{"compound": "triclinic PbSn₅SeS₅", "space_group": "P1", "method": "PET-MAD-S 1.6 (machine-learned potential)", "G_VRH [GPa]": 15.09, "E_VRH [GPa]": 38.26, "frequency of the highest optical mode at Γ in the computed cell [cm-1]": 240.0, "Poisson's ratio νH in the Hill approximation": 0.268, "polycrystalline longitudinal elastic wave velocity vl [km s⁻¹]": 2.974, "vt (polycrystal) [km s⁻¹]": 1.675}